Computed values

Task: estimate the r2SCAN ΔSCF result for a Zn atom (neighbours O at 1.91, 1.96, 1.99 and 2.03 Å; nearest metal Zn at 2.91 Å) in amorphous InGaZnO4 quenched at 270 K/ps (defect-free, quenched sample 2) (remark: not checked against measurements; a learned potential made the glass).
Answer: Zn 2p XPS binding energy shift vs. the mean over Zn atoms in the defect-free film -0.02 eV